{"formula": "gaseous YCl2(NHtBu)⁺", "case": "doublet, rearranged, cation of: (tert-butylamido)dichloroyttrium", "xc": "ωB97X-D3(BJ)", "Y partial atomic charge (Hirshfeld) [e]": 0.90, "Hirshfeld charge per Cl atom [e]": -0.23, "Y Hirshfeld spin population": 0.03, "unpaired spin population on each chlorine from Hirshfeld analysis": 0.01}